Simulation summary

Task: estimate the GW (G₀W₀@PBE) result for InHF2 (P4/mmm) (+3% biaxial strain in the (001) plane, other dimensions held).
Answer: calculated band gap 2.75 eV

Q: What does DFT-LDA give for SnHf3Se8 (P-4, tetragonal) (remark: doubtful: it relaxed to a cell whose proportions differ from the given one's by over 8%)?
A: The hole effective mass (harmonic mean over directions) is 1.653 m₀.

Q: What does PET-OMat-S (machine-learned potential) give for BiGaAl2Sb4 (P-4m2, tetragonal)?
A: The atomic volume is 33.5 Å^3/atom.

Q: What does r2SCAN+D3(BJ) give for Al4ZrC4 (P-3m1, trigonal) (+4.5% shear, axes [11-20] and [0001])?
A: The N(E) within ~0.4 eV of E_F is 0.103 states/eV per atom.

Q: What does r2SCAN meta-GGA give for La3Ti2AlO9 (P4/mmm) (+2% biaxial strain in the (100) plane)?
A: The atomic volume is 12.1 Å^3/atom.

Task: estimate the PBE+D3(BJ) result for Al2PBr (Cm, monoclinic).
Answer: mass density 2.643 g/cm³, average nearest-neighbour interatomic distance 2.367 Å, cell parameter a 16.75 Å, unit-cell parameter b 3.821 Å, lattice parameter c 10.41 Å and cell angle beta (conventional cell) 111.2 deg

Q: What does r2SCAN meta-GGA give for Hf2Zr3CN4 (R-3m, rhombohedral)?
A: The N(E) within ~0.2 eV of E_F is 0.311 states/eV per atom.

Task: estimate the r2SCAN meta-GGA result for vanadium(III) chloride (VCl3) (R-3, rhombohedral) (remark: not the ground state).
Answer: magnetic moment per atom 0.00 μ_B/atom